DFT results

V$_{3}$CuAg (Cmcm, orthorhombic) | HSE | formation enthalpy 0.15 eV per atom